Computed values

Compound & Symmetry & Theory & Remark & Result \\
\hline
Sr$_3$Ta$_2$O$_8$ & R$\bar{3}$m & EV93 & doubtful & reciprocal of the direction-averaged inverse hole effective mass 2.410 m_e \\
ordered MgSe$_{0.5}$Te$_{0.5}$ & P4/mmm & rev-vdW-DF2 & doubtful & reciprocal of the direction-averaged inverse hole effective mass 0.482 m_e \\
Na$_2$ScPS$_4$ & P2/m & LDA & - & reciprocal of the direction-averaged inverse hole effective mass 0.335 m_e \\
K2YTlI6 & R3 & r2SCAN & - & reciprocal of the direction-averaged inverse hole effective mass 1.458 m_e \\
ZnC$_2$N$_2$S$_2$ & C2/m & vdW-DF-C09 & doubtful & reciprocal of the direction-averaged inverse hole effective mass 1.044 m_e \\
ordered Rb$_{0.5}$Na$_{0.5}$LiTe & P4mm & optB88-vdW & doubtful & reciprocal of the direction-averaged inverse hole effective mass 0.775 m_e \\
ordered Sc$_{0.2}$Ga$_{0.4}$Al$_{0.4}$N & R3m & AM05 & - & reciprocal of the direction-averaged inverse hole effective mass 0.716 m_e \\
Li$_2$YO$_6$I & R$\bar{3}$ & mBEEF & doubtful & reciprocal of the direction-averaged inverse hole effective mass 3.005 m_e \\
Sc$_2$BaSnO$_6$ & R3 & r2SCAN & doubtful & reciprocal of the direction-averaged inverse hole effective mass 2.870 m_e \\
ordered Ga$_{0.2}$Al$_{0.8}$N & I4/m & r2SCAN & - & reciprocal of the direction-averaged inverse hole effective mass 0.587 m_e \\
Na2ThSnS4 & P2/m & vdW-DF-cx & - & reciprocal of the direction-averaged inverse hole effective mass 0.772 m_e \\
ScAlTa2O8 & Imm2 & PBEsol & - & reciprocal of the direction-averaged inverse hole effective mass 2.059 m_e; G$_H$ 106.1 GPa; VRH Young's modulus 273.7 GPa; ν$_H$ 0.289; v$_L$ (polycrystal) 7.132 km/s \\